TiSe<sub>2</sub>I<sub>2</sub> (space group C2/m)
functional: r2SCAN+D3(BJ)-ATM
remark: doubtful
hole mass (harmonic mean over directions): 1.913 m_e